| Crystal | Space group | Case | Theory | Remark | Highest phonon wavenumber at q = 0 (without LO–TO splitting) [cm^-1] |
|---|---|---|---|---|---|
| L12 Ni3Mn | Pm-3m | with the lattice vectors of Ni3Pd | PBEsol | without LO-TO splitting | 258 |
| Li2Al | C2/m | - | PBEsol | without LO-TO splitting | 395 |
| InBiO4 | Cmmm | biaxially strained by -0.75% in the (001) plane | r2SCAN | without LO-TO splitting | 690 |
| BaSiF6 | R-3m | - | PBEsol | without LO-TO splitting | 699 |
| Rh2AlB2 | I4/mmm | - | MACE-MPA-0 (machine-learned potential) | without LO-TO splitting | 554 |
| BeHg2STe2 | P63mc | - | PET-OMat-S+D3(BJ) (machine-learned potential) | without LO-TO splitting | 582 |
| LaCu4In | F-43m | - | r2SCAN | without LO-TO splitting | 214 |
| NaIr2 | Fd-3m | - | HSE06 | without LO-TO splitting | 252 |